DFT results

Calculations on the reaction O-H* + WF6 → O-WF5* + HF (first ligand exchange) on α-cristobalite SiO2(101) surface with a single-silanol density of 4.9 nm⁻² (1.63 nm² cell) with rev-vdW-DF2//r2SCAN+rVV10 (remark: r2SCAN+rVV10 missed its lab check on barriers) yield an activation energy with respect to the adsorbed reactant of 0.83 eV, an ETS relative to separated reactants of 0.58 eV, a reverse barrier from the adsorbed products of 0.73 eV and a maximum uphill energy along the full pathway through desorption, from any state to any later one of 0.83 eV.